{"compound": "VO", "space_group": "R-3m", "system": "(11-20) surface, 7.9 Å film", "method": "GGA-PBEsol", "near-Fermi-level density of states (DOS, window half-width ≈ 0.2 eV) [states/eV per atom]": 0.786, "spin polarisation near the Fermi level [%]": 20.81, "largest single-site spin moment (m_max) [μB]": 0.985}
{"compound": "TlMnAsI6", "space_group": "P312", "system": "neutral antisite As on the I sublattice (As_{I}), periodic cell with 27 atoms", "method": "GGA-PBEsol", "total spin magnetic moment of the cell [μB]": 13, "largest single-site spin moment (m_max) [μB]": 4.424}
{"compound": "(11-20) ZrAuGa surface", "space_group": "P63mc", "system": "6.5 Å thick", "method": "r2SCAN+SOC", "remark": "doubtful: it includes the strain energy of another functional's geometry", "surface energy γ [J/m2]": 1.87}
{"compound": "Fe5Al4Si", "space_group": "P4/mmm", "method": "GGA-PBEsol", "a [Å]": 2.813, "length of lattice vector c [Å]": 14.17, "theoretical density [g/cm3]": 6.148, "average distance from each atom to its closest neighbor [Å]": 2.429, "shortest interatomic distance [Å]": 2.372}
{"compound": "Ru5Ir", "space_group": "P-62m", "method": "GGA-PBEsol", "remark": "without LO-TO splitting", "highest optical phonon frequency at Γ [cm⁻¹]": 266}
{"compound": "α-PbO2-type germanium dioxide", "system": "Cu replacing Ge (Cu_{Ge}), 1-in-8 replacement", "method": "r2SCAN+D3(BJ)-ATM", "calculated largest energy gap near the Fermi level [eV]": 2.040, "calculated HOMO-LUMO energy gap ΔE_HL [eV]": 0.000, "measured": "undoped GeO2 (amorphous): optical gap = 5.63 eV"}
{"compound": "ordered In0.5Ga0.5BP2", "space_group": "Amm2", "system": "neutral antisite P on the Ga sublattice (P_{Ga}), periodic cell with 32 atoms", "method": "GGA-PBEsol", "near-Fermi-level density of states (DOS, window half-width ≈ 0.4 eV) [states/eV per atom]": 0.156}
{"compound": "ordered Y2HfAs1.5P1.5", "space_group": "Cm", "method": "PET-OMat-S (machine-learned potential)", "compression modulus [GPa]": 95}
{"compound": "(11-20) Co4NiCu2 surface", "space_group": "R3m", "system": "6.1 Å thick", "method": "r2SCAN+rVV10", "remark": "doubtful: it includes the strain energy of another functional's geometry", "surface energy γ [J/m2]": 2.62}
{"compound": "Si7C", "space_group": "Cm", "method": "r²SCAN", "a [Å]": 17.45, "unit-cell parameter b [Å]": 14.50, "length of lattice vector c [Å]": 12.07}
{"compound": "Ag2SnSSe2", "space_group": "Cm", "method": "N12", "calculated HOMO-LUMO energy gap ΔE_HL [eV]": 0.040}
{"compound": "RuCuCo2Al4", "space_group": "I4/mmm", "system": "neutral Ru-site vacancy (V_{Ru}), relative to the pure elements, supercell of 32 atoms", "method": "PET-OMAD-S (machine-learned potential)", "defect formation enthalpy ΔH_f [eV]": 1.52}
{"compound": "MgZn6Se5Te2", "space_group": "R3m", "system": "Fe replacing Zn (Fe_{Zn}) (site 2 of 6), 1-in-18 replacement", "method": "GGA-PBEsol", "remark": "doubtful: the moment doesn't fit the electron count, so bands are partly filled on this k-mesh", "total spin magnetic moment of the cell [μB]": 3.707, "largest single-site spin moment (m_max) [μB]": 2.942}
{"compound": "cubic Cs2NaAlF6", "space_group": "Fm-3m", "method": "GGA-PBEsol", "E_form [eV/atom]": -3.18}
{"compound": "La4Sn3", "space_group": "I-43d", "system": "Al replacing Sn (Al_{Sn}), 1-in-12 replacement", "method": "HISS", "near-Fermi-level density of states (DOS, window half-width ≈ 0.4 eV) [states/eV per atom]": 0.367}
{"compound": "InGaAlAs3", "space_group": "P3m1", "system": "neutral As-site vacancy (V_{As}) (next to 3 Al and 1 In), relative to the pure elements, supercell of 24 atoms", "method": "WC", "remark": "doubtful: it includes the strain energy of another functional's geometry", "defect formation enthalpy ΔH_f [eV]": 3.21}